Calculated properties

* Pb2SSe, sheet, +1% biaxial strain in its plane: PET-MAD-S 1.6 (machine-learned potential) energy relative to the unstrained cell 1.890 meV/atom, mean in-plane stress, positive in tension 0.636 N/m
* trigonal Co3Pd in P-3m1, +3% uniaxial strain along [0001]: MEAM (force field) energy relative to the unstrained cell 9.167 meV/atom, uniaxial stress, positive in tension 7.982 GPa
* trigonal Hg4Zn4S3Te5 in P3m1, +1.2% uniaxial strain along [1-100]: PET-MAD-S 1.6+D3(BJ) (machine-learned potential) energy relative to the unstrained cell 0.594 meV/atom, uniaxial stress, positive in tension 0.548 GPa
* Li6CdZn in R-3m, -3.6% biaxial strain in the (0001) plane: MACE-MPA-0 (machine-learned potential) energy relative to the unstrained cell 7.365 meV/atom, mean in-plane stress, positive in tension -1.946 GPa
* Ta2Nb4AsP5 in Imm2, -1.5% biaxial strain in the (001) plane: PBEsol energy relative to the unstrained cell 8.376 meV/atom, mean in-plane stress, positive in tension -5.713 GPa
* orthorhombic Rh2Sn in Pnma, -1% uniaxial strain along [010]: PET-OMat-S (machine-learned potential) energy relative to the unstrained cell 0.662 meV/atom, uniaxial stress, positive in tension -1.342 GPa
* In6As5N in P31m, -1.2% biaxial strain in the (0001) plane: LDA energy relative to the unstrained cell 3.121 meV/atom, mean in-plane stress, positive in tension -1.701 GPa
* tetragonal GaAl2Sb3 in I-4m2, +1% uniaxial strain along [001], other dimensions held: MACE-MPA-0 (machine-learned potential) energy relative to the unstrained cell 0.681 meV/atom, uniaxial stress, positive in tension 0.727 GPa
* 24R-SiC in R3m, +0.5% biaxial strain in the (0001) plane: PET-OMat-S (machine-learned potential) energy relative to the unstrained cell 0.915 meV/atom, mean in-plane stress, positive in tension 2.775 GPa
* CdCl2, 2D sheet, +2% uniaxial strain in its plane, at right angles to a shortest lattice vector: PBEsol energy relative to the unstrained cell 1.033 meV/atom, uniaxial stress, positive in tension 0.533 N/m
* monoclinic Bi4O4SeTe in C2/m, +1.5% uniaxial strain along [001]: PBE energy relative to the unstrained cell 1.299 meV/atom, uniaxial stress, positive in tension 1.501 GPa
* monoclinic ScAlO3 in C2/m, +0.8% biaxial strain in the (001) plane: rigid-ion Morse (force field) energy relative to the unstrained cell 1.536 meV/atom, mean in-plane stress, positive in tension 2.804 GPa
* HfSSe, 2D sheet, +1.6% biaxial strain in its plane: PET-OMat-S (machine-learned potential) energy relative to the unstrained cell 5.608 meV/atom, mean in-plane stress, positive in tension 1.352 N/m
* monoclinic Mg2SiGeN4 in Pc, +0.75% biaxial strain in the (010) plane: PBE+D3 energy relative to the unstrained cell 1.220 meV/atom, mean in-plane stress, positive in tension 2.233 GPa
* tetragonal Au3Cu2Ag3 in P-4m2, -3% biaxial strain in the (001) plane: MACE-MPA-0 (machine-learned potential) energy relative to the unstrained cell 10.15 meV/atom, mean in-plane stress, positive in tension -3.589 GPa
* monoclinic Ge2OF2 in C2/m, -0.5% biaxial strain in the (001) plane: rev-vdW-DF2 energy relative to the unstrained cell 0.259 meV/atom, mean in-plane stress, positive in tension -0.137 GPa
* tetragonal Sn2GeC in P-4m2, +1% biaxial strain in the (001) plane: PET-OMat-S (machine-learned potential) energy relative to the unstrained cell 1.440 meV/atom, mean in-plane stress, positive in tension 1.056 GPa
* rhombohedral Cd4S3Se in R3m, +1% biaxial strain in the (0001) plane: PET-OMat-S+D3(BJ) (machine-learned potential) energy relative to the unstrained cell 1.499 meV/atom, mean in-plane stress, positive in tension 0.898 GPa
* WC in Cmcm, -1.2% uniaxial strain along [100]: SevenNet-l3i5 (machine-learned potential) energy relative to the unstrained cell 1.818 meV/atom, uniaxial stress, positive in tension -4.522 GPa
* tetragonal Sr2ZrTiO6 in P4/mcc, +3% biaxial strain in the (001) plane: optB88-vdW energy relative to the unstrained cell 20.48 meV/atom, mean in-plane stress, positive in tension 8.024 GPa
* orthorhombic Ru3Ni in Cmc2_1, -1% uniaxial strain along [001]: PET-OMat-S (machine-learned potential) energy relative to the unstrained cell 1.496 meV/atom, uniaxial stress, positive in tension -3.648 GPa
* rhombohedral Fe3Co3Si2 in R3m, -1.5% biaxial strain in the (0001) plane: PET-OMat-S (machine-learned potential) energy relative to the unstrained cell 6.721 meV/atom, mean in-plane stress, positive in tension -6.593 GPa
* GeSi3 in Pmc21, +6.75% shear strain between [001] and [100]: GFN1-xTB (tight binding) energy relative to the unstrained cell 10.24 meV/atom, shear stress 2.138 GPa
* monoclinic CdSnO3 in Cm, +2% biaxial strain in the (100) plane, other dimensions held: PBE energy relative to the unstrained cell 10.54 meV/atom, mean in-plane stress, positive in tension 6.327 GPa